Task: estimate the r2SCAN on HSE06 geometries result for the O_i–H_i center in InGaZnO4 (P2/m, #10) (Ga and Zn ordered in rows, charge 0, spin 1/2, about C1 symmetry, nucleus: Ga with 4 O at 1.82 to 1.86 Å, 1.82 Å from the atom with the most spin) (remark: this charge is never the stable one; the isotropic part lacks core polarization; in a test radical the isotropic part was over 25% off the all-electron value).
Answer: isotropic ⁶⁹Ga hyperfine coupling a -69.5 MHz and axial ⁶⁹Ga hyperfine coupling b (A∥ = a + 2b) 2.52 MHz